## Cd3STe2 (Imm2, orthorhombic), -1% (001) biaxial strain
r2SCAN+rVV10 results
remark: doubtful
hole effective mass m_h* harmonically averaged over directions: 0.226 m_0

## C8H10 (P21/c)
r2SCAN+D3(BJ) results
remark: doubtful
hole effective mass m_h* harmonically averaged over directions: 5.726 m_0

## C6H6IP (P21/m), -2.4% uniaxial strain along [010]
LDA results
hole effective mass m_h* harmonically averaged over directions: 3.031 m_0

## Ni2CrTaO6 (R3)
AM05 results
remark: doubtful
hole effective mass m_h* harmonically averaged over directions: 3.730 m_0

## NaCu2VTe4 (sodium copper vanadium telluride) (P-42m, tetragonal)
r²SCAN results
remark: doubtful
hole effective mass m_h* harmonically averaged over directions: 0.498 m_0

## C2H9N4O4P (Cc, monoclinic)
HSE06+D3 results
remark: doubtful
hole effective mass m_h* harmonically averaged over directions: 5.326 m_0

## HgBeS2 (R3m)
PBEsol+D3(BJ) results
hole effective mass m_h* harmonically averaged over directions: 0.343 m_0

## Al3Ga4Sb4As3 (Imm2, orthorhombic)
r²SCAN results
hole effective mass m_h* harmonically averaged over directions: 0.145 m_0
G_Hill: 37.58 GPa
E_VRH: 93.49 GPa
ν_VRH: 0.244
empirically predicted hardness H_V: 5.674 GPa

## wurtzite BP (P6_3mc, hexagonal)
r²SCAN results
hole effective mass m_h* harmonically averaged over directions: 0.342 m_0

## ZnIn2Se4 (zinc indium selenide) (P-42m, tetragonal)
r²SCAN results
hole effective mass m_h* harmonically averaged over directions: 0.339 m_0
G_Hill: 21.51 GPa
E_VRH: 54.83 GPa
elastic tensor component C11: 57.95 GPa
elastic tensor component C12: 32.27 GPa

## CTe2 (Pnma, orthorhombic)
rVV10 results
hole effective mass m_h* harmonically averaged over directions: 0.545 m_0

## RbHg2InTe4 (I222)
PBEsol results
hole effective mass m_h* harmonically averaged over directions: 0.868 m_0
G_Hill: 7.78 GPa
E_VRH: 19.94 GPa
ν_VRH: 0.282
polycrystalline longitudinal sound velocity: 2.025 km s⁻¹

## wurtzite ZnO (P63mc), +1.5% shear strain between [11-20] and [1-100]
LDA results
hole effective mass m_h* harmonically averaged over directions: 0.474 m_0
strain energy: 0.334 meV per atom
τ: 0.622 GPa
expt.: unstrained ZnO (wurtzite, P63mc): hole mass 0.59 m_e

## ordered PbHgS0.5Se1.5 (P3m1, trigonal)
r²SCAN results
hole effective mass m_h* harmonically averaged over directions: 0.301 m_0

## cubic perovskite SrSiO3
r²SCAN results
remark: doubtful
hole effective mass m_h* harmonically averaged over directions: 0.893 m_0

## Al3PAs2 (I-4m2, tetragonal)
r²SCAN results
hole effective mass m_h* harmonically averaged over directions: 0.299 m_0